Simulation summary

crystal & symmetry & theory & remark & magnetic moment [μ_B/atom] \\
\hline
triclinic Dy$_{4}$Mg$_{2}$ZrSiO$_{12}$ & P-1 & r²SCAN & 4f moments left out & 0.0 \\